Calculations on the band of the O-H stretch of hydrogen-bonded OH bonded to Hf and Si (one mode per cell) at the reacting site after the step O-H* + HfCl4 → O-HfCl3* + HCl on Q³ α-cristobalite SiO2(101) surface (4.9 SiOH nm⁻²) (1.6 nm² cell) with r²SCAN+rVV10 (remark: not checked against measurements; the product may have lower forms) yield an infrared intensity (per cell, field normal to the surface) of 0.1 km/mol.

Calculations on the band of the rock of CH3 bonded to Si (the 2nd highest in wavenumber of 3 such; 2 modes per cell) at the reacting site after the step N-H* + SiMe3(NMe2) → N-SiMe3* + HNMe2 on fully passivated Si(100)-2×1 with one NH2 on each dimer atom along one side of the row and one H on each along the other (1.2 nm² cell) with rev-vdW-DF2 (remark: not checked against measurements; the product may have lower forms) yield an infrared intensity (per cell, field normal to the surface) of 6.8 km/mol.